{"formula": "NbMoAs2", "sg": "Pmm2", "case": "+1% biaxial strain in the (010) plane", "xc": "PBE", "D(E) averaged from about 0.2 eV below to about 0.2 eV above E_F [states/eV per atom]": 0.436, "Fermi-surface average of v_F [10⁵ m/s]": 3.779}
{"formula": "Zn3Sb2", "sg": "Pn-3m, #224", "xc": "PBEsol", "remark": "doubtful", "D(E) averaged from about 0.2 eV below to about 0.2 eV above E_F [states/eV per atom]": 0.210}
{"formula": "Zr2S3Se", "sg": "P3m1, #156", "xc": "PBE", "remark": "doubtful", "D(E) averaged from about 0.2 eV below to about 0.2 eV above E_F [states/eV per atom]": 0.209}
{"formula": "Zr2NTe", "sg": "P4/mmm, #123", "xc": "optB88-vdW", "D(E) averaged from about 0.2 eV below to about 0.2 eV above E_F [states/eV per atom]": 0.776, "Fermi-surface average of v_F [10⁵ m/s]": 5.738}
{"formula": "WMo3N4", "sg": "P-3m1, #164", "case": "uniaxial [1-100] strain of -1%", "xc": "LDA", "D(E) averaged from about 0.2 eV below to about 0.2 eV above E_F [states/eV per atom]": 0.432, "strain energy per atom [meV atom⁻¹]": 1.695, "tension-positive uniaxial stress [GPa]": -5.295}
{"formula": "HfPtTe4", "sg": "P2/m, #10", "xc": "r2SCAN+rVV10", "D(E) averaged from about 0.2 eV below to about 0.2 eV above E_F [states/eV per atom]": 0.271}
{"formula": "Hf2NbTi2C5", "sg": "R3m, #160", "case": "under biaxial strain of -1.5% in the (0001) plane", "xc": "r2SCAN", "D(E) averaged from about 0.2 eV below to about 0.2 eV above E_F [states/eV per atom]": 0.213, "strain energy per atom [meV atom⁻¹]": 9.862, "average in-plane stress (tensile positive) [GPa]": -9.385}
{"formula": "SnSi2", "sg": "I4/mmm", "xc": "PBEsol", "D(E) averaged from about 0.2 eV below to about 0.2 eV above E_F [states/eV per atom]": 0.477, "Fermi-surface average of v_F [10⁵ m/s]": 12.14, "polycrystalline shear modulus in the Voigt-Reuss-Hill approximation [GPa]": 15.20, "E_Hill [GPa]": 42.31, "structural energy difference relative to the P3m1 form [meV atom⁻¹]": 149.2, "ν_VRH": 0.392}